DFT results

Compound; Space group; Case; Theory; Remark; ΔEf [eV]
Ta6RhPt5; Immm; neutral Pt-on-Ta antisite (next to 6 Pt, 2 Rh and 4 Ta), 36-atom cell, from the pure elements; SOGGA; doubtful: it includes the strain energy of another functional's geometry; 0.3
GaAl3As4; P3m1; neutral Al vacancy (site 6 of 6), 64-atom cell, from the pure elements; r2SCAN+D4; doubtful: it includes the strain energy of another functional's geometry; 4.4
SrCdSbBr; R-3m, no. 166; neutral H(i) defect, 32-site supercell, all Δμ = 0 relative to the elemental phases; rev-vdW-DF2; -; 1.2
MnCo3Al4; P4/mmm, no. 123; neutral V(Al) defect (14-fold site), 32-site supercell, all Δμ = 0 relative to the elemental phases; MACE-MPA-0 (machine-learned potential); -; 2.8
Ge11Si; R3, no. 146; neutral Si(i) defect, silicon-rich, 48 atoms/cell; AM05; doubtful: it includes the strain energy of another functional's geometry; 3.1
Ta2Ru3In; P4/mmm; neutral Ta vacancy, 24-atom cell, from the pure elements; DFT (PBEsol); -; 2.1
TiNb2WAl12; Cmm2; neutral Al vacancy (next to 8 Al, 3 Nb and 1 W), 48-atom cell, from the pure elements; r2SCAN+rVV10; -; 2.0
NbGaF6; P312, no. 149; neutral Ga(i) defect, 24-site supercell, all Δμ = 0 relative to the elemental phases; hybrid DFT (HSE06); doubtful: it includes the strain energy of another functional's geometry; 1.5
Ce4Rh12Si; Im-3m, no. 229; neutral Si(Rh) defect (12-fold site), 34-site supercell, all Δμ = 0 relative to the elemental phases; MACE-MPA-0 (machine-learned potential); -; -0.4
Mg3La4Ag; P4/mmm; neutral La-on-Mg antisite (14-fold site), 32-atom cell, from the pure elements; DFT (r2SCAN); doubtful; 0.6
σ-Ni2P2O7; P21/c; neutral Ni vacancy, 44-atom cell, from the pure elements; hybrid DFT (HSE06); "not the ground state; doubtful: it includes the strain energy of another functional's geometry"; 7.3
AgIn3Sb2Te2; P-4m2, no. 115; neutral In(Te) defect, 32-site supercell, all Δμ = 0 relative to the elemental phases; vdW-DF3-opt1; doubtful: it includes the strain energy of another functional's geometry; 1.6